{"formula": "Cd2TeSe", "sg": "P-4m2", "xc": "r2SCAN+rVV10", "remark": "doubtful: it includes the strain energy of another functional's geometry", "mixing energy relative to CdTe and CdSe in the F-43m structure [meV per atom]": 14.45}
{"formula": "ordered CdS₀.₇₅Se₀.₂₅", "sg": "No. 156", "xc": "DFT-PBEsol", "unit-cell edge length a [Å]": 4.161, "c-axis lattice parameter [Å]": 13.57}